Calculated properties

formula, case, theory, remark, result
"gas-phase abstraction from the aluminum complex Al(N(CH3)2)3 by H, yielding Al(CH3NCH2)(N(CH3)2)2 and H2", -, transition-state theory with Eckart tunneling on PBE0-D3(BJ)//ωB97X-D3(BJ), -, "log10 of the rate constant in cm³ molecule⁻¹ s⁻¹ (100 °C, high-pressure limit) -10.3; log10 of the rate constant in cm³ molecule⁻¹ s⁻¹ (200 °C, high-pressure limit) -10.2; log10 of the rate constant in cm³ molecule⁻¹ s⁻¹ (300 °C, high-pressure limit) -10.2; log10 of the rate constant in cm³ molecule⁻¹ s⁻¹ (400 °C, high-pressure limit) -10.1"
the gas-phase ligand exchange Ti(N(CH3)2)3Cp + Al(CH3)3 → Ti(N(CH3)2)2(CH3)Cp + Al(N(CH3)2)(CH3)2, -, transition-state theory with Eckart tunneling on PW6B95-D3(BJ)//ωB97X-D3(BJ), "not checked against measurements; overstated, as the saddle lies below the reactants", "log10 of the rate constant in cm³ molecule⁻¹ s⁻¹ (100 °C, high-pressure limit) -16.8; log10 of the rate constant in cm³ molecule⁻¹ s⁻¹ (200 °C, high-pressure limit) -16.9; log10 of the rate constant in cm³ molecule⁻¹ s⁻¹ (300 °C, high-pressure limit) -17.0; log10 of the rate constant in cm³ molecule⁻¹ s⁻¹ (400 °C, high-pressure limit) -17.0"
formation of IrH(C2H5)I(CO)3 from IrH(CO)3 and CH3CH2I by gas-phase oxidative addition, -, transition-state theory with Eckart tunneling on PW6B95-D3(BJ)//ωB97X-D3(BJ), the same calculation in ωB97M-V missed its lab check on rates; may be far slower at low pressure; backside and radical paths weren't searched, "log10 of the rate constant in cm³ molecule⁻¹ s⁻¹ (100 °C, high-pressure limit) -30.2; log10 of the rate constant in cm³ molecule⁻¹ s⁻¹ (200 °C, high-pressure limit) -27.1; log10 of the rate constant in cm³ molecule⁻¹ s⁻¹ (300 °C, high-pressure limit) -25.0; log10 of the rate constant in cm³ molecule⁻¹ s⁻¹ (400 °C, high-pressure limit) -23.5"
WO2Cl2 + GeH4 → WH(O)2Cl + GeH3Cl (gas-phase ligand exchange), -, transition-state theory with Eckart tunneling on PBE0-D3(BJ)//ωB97X-D3(BJ), not checked against measurements, "log10 of the rate constant in cm³ molecule⁻¹ s⁻¹ (100 °C, high-pressure limit) -29.3; log10 of the rate constant in cm³ molecule⁻¹ s⁻¹ (200 °C, high-pressure limit) -25.9; log10 of the rate constant in cm³ molecule⁻¹ s⁻¹ (300 °C, high-pressure limit) -23.7; log10 of the rate constant in cm³ molecule⁻¹ s⁻¹ (400 °C, high-pressure limit) -22.1"
the gas-phase ligand exchange SiH2I2 + SnCl4 → SiHClI2 + SnHCl3, -, transition-state theory with Eckart tunneling on ωB97M-V//ωB97X-D3(BJ), not checked against measurements, "log10 of the rate constant in cm³ molecule⁻¹ s⁻¹ (100 °C, high-pressure limit) -33.3; log10 of the rate constant in cm³ molecule⁻¹ s⁻¹ (200 °C, high-pressure limit) -29.6; log10 of the rate constant in cm³ molecule⁻¹ s⁻¹ (300 °C, high-pressure limit) -27.2; log10 of the rate constant in cm³ molecule⁻¹ s⁻¹ (400 °C, high-pressure limit) -25.4"
gas-phase conversion of NbF2I3 to NbFI4 via protonolysis by HI with release of HF, -, transition-state theory with Eckart tunneling on r²SCAN-D4//ωB97X-D3(BJ), the same calculation in ωB97M-V missed its lab check on rates, "log10 of the rate constant in cm³ molecule⁻¹ s⁻¹ (100 °C, high-pressure limit) -20.9; log10 of the rate constant in cm³ molecule⁻¹ s⁻¹ (200 °C, high-pressure limit) -19.4; log10 of the rate constant in cm³ molecule⁻¹ s⁻¹ (300 °C, high-pressure limit) -18.3; log10 of the rate constant in cm³ molecule⁻¹ s⁻¹ (400 °C, high-pressure limit) -17.6"
gas-phase conversion of SiH2Cl2 to SiH2ClOCH2CH3 via protonolysis by CH3CH2OH with release of HCl, -, transition-state theory with Eckart tunneling on CCSD(T)//ωB97X-D3(BJ), "the same calculation in ωB97M-V missed its lab check on rates; part of the path wasn't followed, so the barrier may be higher", "log10 of the rate constant in cm³ molecule⁻¹ s⁻¹ (100 °C, high-pressure limit) -20.3; log10 of the rate constant in cm³ molecule⁻¹ s⁻¹ (200 °C, high-pressure limit) -19.1; log10 of the rate constant in cm³ molecule⁻¹ s⁻¹ (300 °C, high-pressure limit) -18.4; log10 of the rate constant in cm³ molecule⁻¹ s⁻¹ (400 °C, high-pressure limit) -17.8"
the gas-phase protolysis MoO(OH)2Cl2 + H2O → MoO(OH)3Cl + HCl, -, transition-state theory with Eckart tunneling on ωB97M-V//ωB97X-D3(BJ), this method missed its lab check on rates, "log10 of the rate constant in cm³ molecule⁻¹ s⁻¹ (100 °C, high-pressure limit) -14.9; log10 of the rate constant in cm³ molecule⁻¹ s⁻¹ (200 °C, high-pressure limit) -14.7; log10 of the rate constant in cm³ molecule⁻¹ s⁻¹ (300 °C, high-pressure limit) -14.5; log10 of the rate constant in cm³ molecule⁻¹ s⁻¹ (400 °C, high-pressure limit) -14.3"
the gas-phase ligand exchange Ti(CH3)Cl3 + SiH3N(CH3)2 → Ti(N(CH3)2)(CH3)Cl2 + SiH3Cl, -, transition-state theory with Eckart tunneling on PBE0-D3(BJ)//ωB97X-D3(BJ), not checked against measurements, "log10 of the rate constant in cm³ molecule⁻¹ s⁻¹ (100 °C, high-pressure limit) -20.6; log10 of the rate constant in cm³ molecule⁻¹ s⁻¹ (200 °C, high-pressure limit) -19.7; log10 of the rate constant in cm³ molecule⁻¹ s⁻¹ (300 °C, high-pressure limit) -19.0; log10 of the rate constant in cm³ molecule⁻¹ s⁻¹ (400 °C, high-pressure limit) -18.5"
gas-phase conversion of ZrCl2F2 to ZrClF3 via protonolysis by HF with release of HCl, -, transition-state theory with Eckart tunneling on PW6B95-D3(BJ)//ωB97X-D3(BJ), "the same calculation in ωB97M-V missed its lab check on rates; overstated, as the saddle lies below the reactants", "log10 of the rate constant in cm³ molecule⁻¹ s⁻¹ (100 °C, high-pressure limit) -13.0; log10 of the rate constant in cm³ molecule⁻¹ s⁻¹ (200 °C, high-pressure limit) -13.0; log10 of the rate constant in cm³ molecule⁻¹ s⁻¹ (300 °C, high-pressure limit) -13.0; log10 of the rate constant in cm³ molecule⁻¹ s⁻¹ (400 °C, high-pressure limit) -12.9"
the gas-phase abstraction Ga(CH3)3 + NH2 → Ga(CH2)(CH3)2 + NH3, -, transition-state theory with Eckart tunneling on r²SCAN-D4//ωB97X-D3(BJ), -, "log10 of the rate constant in cm³ molecule⁻¹ s⁻¹ (100 °C, high-pressure limit) -13.2; log10 of the rate constant in cm³ molecule⁻¹ s⁻¹ (200 °C, high-pressure limit) -13.2; log10 of the rate constant in cm³ molecule⁻¹ s⁻¹ (300 °C, high-pressure limit) -13.1; log10 of the rate constant in cm³ molecule⁻¹ s⁻¹ (400 °C, high-pressure limit) -13.0"
the gas-phase protolysis YCp3 + N2H4 → Y(NH2NH)Cp2 + CpH, -, transition-state theory with Eckart tunneling on r²SCAN-D4//ωB97X-D3(BJ), the same calculation in ωB97M-V missed its lab check on rates, "log10 of the rate constant in cm³ molecule⁻¹ s⁻¹ (100 °C, high-pressure limit) -18.1; log10 of the rate constant in cm³ molecule⁻¹ s⁻¹ (200 °C, high-pressure limit) -17.2; log10 of the rate constant in cm³ molecule⁻¹ s⁻¹ (300 °C, high-pressure limit) -16.6; log10 of the rate constant in cm³ molecule⁻¹ s⁻¹ (400 °C, high-pressure limit) -16.1"
gas-phase reaction Ru(C2H5)Cp(CO)2 + C6H5OH → Ru(OC6H5)Cp(CO)2 + C2H6, "second reactant: a molecular model of a phenolic hydroxyl; surface modeled: an oxidised carbon mask, or a resist", transition-state theory with Eckart tunneling on PBE0-D3(BJ)//ωB97X-D3(BJ), not checked against measurements, "log10 of the rate constant in cm³ molecule⁻¹ s⁻¹ (100 °C, high-pressure limit) -34.5; log10 of the rate constant in cm³ molecule⁻¹ s⁻¹ (200 °C, high-pressure limit) -30.7; log10 of the rate constant in cm³ molecule⁻¹ s⁻¹ (300 °C, high-pressure limit) -28.1; log10 of the rate constant in cm³ molecule⁻¹ s⁻¹ (400 °C, high-pressure limit) -26.3"
gas-phase oxidative addition Ru(cod)(CO)2 + SiH2Cl2 → Ru(SiH2Cl)(cod)Cl(CO)2, "cod: 1,5-cyclooctadiene", transition-state theory with Eckart tunneling on PW6B95-D3(BJ)//ωB97X-D3(BJ), "the same calculation in ωB97M-V missed its lab check on rates; overstated, as the saddle lies below the reactants; may be far slower at low pressure", "log10 of the rate constant in cm³ molecule⁻¹ s⁻¹ (100 °C, high-pressure limit) -15.2; log10 of the rate constant in cm³ molecule⁻¹ s⁻¹ (200 °C, high-pressure limit) -15.4; log10 of the rate constant in cm³ molecule⁻¹ s⁻¹ (300 °C, high-pressure limit) -15.6; log10 of the rate constant in cm³ molecule⁻¹ s⁻¹ (400 °C, high-pressure limit) -15.6"
gas-phase reaction HfCpCl3 + cyclo[OSiH2OSiH2OSiH2OSiH2] → Hf(OSiH2OSiH2OSiH2OSiH2(cyclo[CHCHCHCHCH]))Cl3, second reactant: a molecular model of a siloxane ring of four Si; surface modeled: silica, transition-state theory with Eckart tunneling on ωB97M-V//ωB97X-D3(BJ), "not checked against measurements; another of the model's groups binds in the highest saddle, which may lie too low", "log10 of the rate constant in cm³ molecule⁻¹ s⁻¹ (100 °C, high-pressure limit) -39.0; log10 of the rate constant in cm³ molecule⁻¹ s⁻¹ (200 °C, high-pressure limit) -34.3; log10 of the rate constant in cm³ molecule⁻¹ s⁻¹ (300 °C, high-pressure limit) -31.2; log10 of the rate constant in cm³ molecule⁻¹ s⁻¹ (400 °C, high-pressure limit) -29.0"
the gas-phase oxidative addition RhCl(PF3) + CH3OH → RhH(CH3O)Cl(PF3), -, transition-state theory with Eckart tunneling on r²SCAN-D4//ωB97X-D3(BJ), "the same calculation in ωB97M-V missed its lab check on rates; needs a change of spin, so may be far slower; another path, which needs no crossing of spins, may set the rate; may be far slower at low pressure", "log10 of the rate constant in cm³ molecule⁻¹ s⁻¹ (100 °C, singlet path, high-pressure limit) -10.8; log10 of the rate constant in cm³ molecule⁻¹ s⁻¹ (200 °C, singlet path, high-pressure limit) -11.6; log10 of the rate constant in cm³ molecule⁻¹ s⁻¹ (300 °C, singlet path, high-pressure limit) -12.1; log10 of the rate constant in cm³ molecule⁻¹ s⁻¹ (400 °C, singlet path, high-pressure limit) -12.5"
gas-phase conversion of TaBr5 to Ta(OOH)Br4 via protonolysis by H2O2 with release of HBr, -, transition-state theory with Eckart tunneling on ωB97M-V//ωB97X-D3(BJ), this method missed its lab check on rates, "log10 of the rate constant in cm³ molecule⁻¹ s⁻¹ (100 °C, high-pressure limit) -16.3; log10 of the rate constant in cm³ molecule⁻¹ s⁻¹ (200 °C, high-pressure limit) -15.8; log10 of the rate constant in cm³ molecule⁻¹ s⁻¹ (300 °C, high-pressure limit) -15.5; log10 of the rate constant in cm³ molecule⁻¹ s⁻¹ (400 °C, high-pressure limit) -15.2"
AlF3 + SiCl(CH3)3 → AlClF2 + SiF(CH3)3 (gas-phase ligand exchange), -, transition-state theory with Eckart tunneling on PBE0-D3(BJ)//ωB97X-D3(BJ), "not checked against measurements; overstated, as the saddle lies below the reactants", "log10 of the rate constant in cm³ molecule⁻¹ s⁻¹ (100 °C, high-pressure limit) -11.8; log10 of the rate constant in cm³ molecule⁻¹ s⁻¹ (200 °C, high-pressure limit) -12.3; log10 of the rate constant in cm³ molecule⁻¹ s⁻¹ (300 °C, high-pressure limit) -12.7; log10 of the rate constant in cm³ molecule⁻¹ s⁻¹ (400 °C, high-pressure limit) -12.9"
gas-phase reaction MoO2Br2 + Si(OH)3(Si(OH)3) → MoO2(Si(OH)3)Br + SiBr(OH)3, "second reactant: a molecular model of an oxygen vacancy, which is an Si-Si bond; surface modeled: silica", transition-state theory with Eckart tunneling on PBE0-D3(BJ)//ωB97X-D3(BJ) (ωB97X-V for some structures), "not checked against measurements; another of the model's groups binds in the highest saddle, which may lie too low; a far lower saddle may exist; another path may be far faster", "log10 of the rate constant in cm³ molecule⁻¹ s⁻¹ (100 °C, high-pressure limit) -29.5; log10 of the rate constant in cm³ molecule⁻¹ s⁻¹ (200 °C, high-pressure limit) -26.9; log10 of the rate constant in cm³ molecule⁻¹ s⁻¹ (300 °C, high-pressure limit) -25.2; log10 of the rate constant in cm³ molecule⁻¹ s⁻¹ (400 °C, high-pressure limit) -24.0"
gas-phase ligand exchange MoO2(acac)2 + SiH2I2 → MoO2(acac)I + SiH2IOC(CH3)(CHC(CH3)(O)), acac: acetylacetonate, transition-state theory with Eckart tunneling on PBE0-D3(BJ)//ωB97X-D3(BJ), not checked against measurements; a far lower saddle may exist, "log10 of the rate constant in cm³ molecule⁻¹ s⁻¹ (100 °C, high-pressure limit) -20.5; log10 of the rate constant in cm³ molecule⁻¹ s⁻¹ (200 °C, high-pressure limit) -19.7; log10 of the rate constant in cm³ molecule⁻¹ s⁻¹ (300 °C, high-pressure limit) -19.2; log10 of the rate constant in cm³ molecule⁻¹ s⁻¹ (400 °C, high-pressure limit) -18.8"
the gas-phase ligand exchange Ru(dmpd)2 + AlCl3 → Ru(dmpd)Cl + Al(dmpd)Cl2, "dmpd: 2,4-dimethylpentadienyl", transition-state theory with Eckart tunneling on r²SCAN-D4//ωB97X-D3(BJ), "not checked against measurements; in ωB97M-V at 300 °C it's limited by the products' separation, so only an upper bound; overstated, as the saddle lies below the reactants", "log10 of the rate constant in cm³ molecule⁻¹ s⁻¹ (100 °C, high-pressure limit) -24.0; log10 of the rate constant in cm³ molecule⁻¹ s⁻¹ (200 °C, high-pressure limit) -20.5; log10 of the rate constant in cm³ molecule⁻¹ s⁻¹ (300 °C, high-pressure limit) -18.2; log10 of the rate constant in cm³ molecule⁻¹ s⁻¹ (400 °C, high-pressure limit) -16.6"
gas-phase conversion of WO2Cl2 to WO2(OOH)Cl via protonolysis by H2O2 with release of HCl, -, transition-state theory with Eckart tunneling on r²SCAN-D4//ωB97X-D3(BJ), the same calculation in ωB97M-V missed its lab check on rates, "log10 of the rate constant in cm³ molecule⁻¹ s⁻¹ (100 °C, high-pressure limit) -17.7; log10 of the rate constant in cm³ molecule⁻¹ s⁻¹ (200 °C, high-pressure limit) -17.1; log10 of the rate constant in cm³ molecule⁻¹ s⁻¹ (300 °C, high-pressure limit) -16.6; log10 of the rate constant in cm³ molecule⁻¹ s⁻¹ (400 °C, high-pressure limit) -16.3"
the gas-phase abstraction IrH(CO)4 + Cl → Ir(CO)4 + HCl, -, transition-state theory with Eckart tunneling on PBE0-D3(BJ)//ωB97X-D3(BJ), "not checked against measurements; in ωB97M-V at 300 °C it's limited by collisions, so only an upper bound; overstated, as the saddle lies below the reactants; strong spin-orbit coupling is left out", "log10 of the rate constant in cm³ molecule⁻¹ s⁻¹ (100 °C, high-pressure limit) -9.4; log10 of the rate constant in cm³ molecule⁻¹ s⁻¹ (200 °C, high-pressure limit) -9.4; log10 of the rate constant in cm³ molecule⁻¹ s⁻¹ (300 °C, high-pressure limit) -9.3; log10 of the rate constant in cm³ molecule⁻¹ s⁻¹ (400 °C, high-pressure limit) -9.3"
gas-phase ligand exchange PtH(CH3)2Cp + AlH3 → PtH2(CH3)Cp + AlH2(CH3), -, transition-state theory with Eckart tunneling on r²SCAN-D4//ωB97X-D3(BJ), not checked against measurements, "log10 of the rate constant in cm³ molecule⁻¹ s⁻¹ (100 °C, high-pressure limit) -17.5; log10 of the rate constant in cm³ molecule⁻¹ s⁻¹ (200 °C, high-pressure limit) -16.8; log10 of the rate constant in cm³ molecule⁻¹ s⁻¹ (300 °C, high-pressure limit) -16.3; log10 of the rate constant in cm³ molecule⁻¹ s⁻¹ (400 °C, high-pressure limit) -15.9"
gas-phase conversion of Ti(OH)3Br to Ti(OH)4 via protonolysis by H2O with release of HBr, -, transition-state theory with Eckart tunneling on PW6B95-D3(BJ)//ωB97X-D3(BJ), the same calculation in ωB97M-V missed its lab check on rates, "log10 of the rate constant in cm³ molecule⁻¹ s⁻¹ (100 °C, high-pressure limit) -17.0; log10 of the rate constant in cm³ molecule⁻¹ s⁻¹ (200 °C, high-pressure limit) -16.3; log10 of the rate constant in cm³ molecule⁻¹ s⁻¹ (300 °C, high-pressure limit) -15.9; log10 of the rate constant in cm³ molecule⁻¹ s⁻¹ (400 °C, high-pressure limit) -15.5"
homogeneous gas-phase silylation step Nb(CH3)3Cl2 + Si2H6 → Nb(SiH3)(CH3)2Cl2 + SiH3CH3, -, transition-state theory with Eckart tunneling on PBE0-D3(BJ)//ωB97X-D3(BJ), not checked against measurements, "log10 of the rate constant in cm³ molecule⁻¹ s⁻¹ (100 °C, high-pressure limit) -32.8; log10 of the rate constant in cm³ molecule⁻¹ s⁻¹ (200 °C, high-pressure limit) -29.3; log10 of the rate constant in cm³ molecule⁻¹ s⁻¹ (300 °C, high-pressure limit) -27.0; log10 of the rate constant in cm³ molecule⁻¹ s⁻¹ (400 °C, high-pressure limit) -25.3"
formation of CoH(CH3O)Cl2 from CoCl2 and CH3OH by gas-phase oxidative addition, -, transition-state theory with Eckart tunneling on PW6B95-D3(BJ)//ωB97X-D3(BJ), "the same calculation in ωB97M-V missed its lab check on rates; needs a change of spin, so may be far slower; may be far slower at low pressure; a path in another spin may be far faster", "log10 of the rate constant in cm³ molecule⁻¹ s⁻¹ (100 °C, doublet path, high-pressure limit) -48.8; log10 of the rate constant in cm³ molecule⁻¹ s⁻¹ (200 °C, doublet path, high-pressure limit) -41.3; log10 of the rate constant in cm³ molecule⁻¹ s⁻¹ (300 °C, doublet path, high-pressure limit) -36.4; log10 of the rate constant in cm³ molecule⁻¹ s⁻¹ (400 °C, doublet path, high-pressure limit) -32.8"
the gas-phase insertion WH2Cp2 + SiHCl → WH(SiH2Cl)Cp2, -, transition-state theory with Eckart tunneling on r²SCAN-D4//ωB97X-D3(BJ), "the same calculation in ωB97M-V missed its lab check on rates; overstated, as the saddle lies below the reactants; may be far slower at low pressure", "log10 of the rate constant in cm³ molecule⁻¹ s⁻¹ (100 °C, high-pressure limit) -9.5; log10 of the rate constant in cm³ molecule⁻¹ s⁻¹ (200 °C, high-pressure limit) -9.7; log10 of the rate constant in cm³ molecule⁻¹ s⁻¹ (300 °C, high-pressure limit) -10.2; log10 of the rate constant in cm³ molecule⁻¹ s⁻¹ (400 °C, high-pressure limit) -10.8"
the gas-phase protolysis Ta((CH3)3CN)(N(CH3)2)3 + (CH3)3CNH2 → Ta((CH3)3CNH)((CH3)3CN)(N(CH3)2)2 + HN(CH3)2, -, transition-state theory with Eckart tunneling on ωB97M-V//ωB97X-D3(BJ), this method missed its lab check on rates, "log10 of the rate constant in cm³ molecule⁻¹ s⁻¹ (100 °C, high-pressure limit) -17.8; log10 of the rate constant in cm³ molecule⁻¹ s⁻¹ (200 °C, high-pressure limit) -17.5; log10 of the rate constant in cm³ molecule⁻¹ s⁻¹ (300 °C, high-pressure limit) -17.3; log10 of the rate constant in cm³ molecule⁻¹ s⁻¹ (400 °C, high-pressure limit) -17.1"
MoF6 + In(CH3)3 → Mo(CH3)F5 + In(CH3)2F (gas-phase ligand exchange), -, transition-state theory with Eckart tunneling on ωB97M-V//ωB97X-D3(BJ) (ωB97X-V for some structures), not checked against measurements; the pair may be trapped as a complex, "log10 of the rate constant in cm³ molecule⁻¹ s⁻¹ (100 °C, high-pressure limit) -20.5; log10 of the rate constant in cm³ molecule⁻¹ s⁻¹ (200 °C, high-pressure limit) -19.5; log10 of the rate constant in cm³ molecule⁻¹ s⁻¹ (300 °C, high-pressure limit) -18.7; log10 of the rate constant in cm³ molecule⁻¹ s⁻¹ (400 °C, high-pressure limit) -18.2"
the gas-phase abstraction Ni(tmeda)Cl2 + OH → Ni(CH3N(CH2)CH2CH2N(CH3)CH3)Cl2 + H2O, tmeda: tetramethylethylenediamine, transition-state theory with Eckart tunneling on PW6B95-D3(BJ)//ωB97X-D3(BJ) (ωB97X-V for some structures), not checked against measurements; spin-contaminated, "log10 of the rate constant in cm³ molecule⁻¹ s⁻¹ (100 °C, high-pressure limit) -15.3; log10 of the rate constant in cm³ molecule⁻¹ s⁻¹ (200 °C, high-pressure limit) -15.2; log10 of the rate constant in cm³ molecule⁻¹ s⁻¹ (300 °C, high-pressure limit) -15.0; log10 of the rate constant in cm³ molecule⁻¹ s⁻¹ (400 °C, high-pressure limit) -14.8"
PtH(CH3)(cod)(g) + SiH4(g) → PtH2(cod)(g) + SiH3CH3(g), "cod: 1,5-cyclooctadiene", transition-state theory with Eckart tunneling on PW6B95-D3(BJ)//ωB97X-D3(BJ), not checked against measurements, "log10 of the rate constant in cm³ molecule⁻¹ s⁻¹ (100 °C, high-pressure limit) -27.0; log10 of the rate constant in cm³ molecule⁻¹ s⁻¹ (200 °C, high-pressure limit) -24.4; log10 of the rate constant in cm³ molecule⁻¹ s⁻¹ (300 °C, high-pressure limit) -22.6; log10 of the rate constant in cm³ molecule⁻¹ s⁻¹ (400 °C, high-pressure limit) -21.3"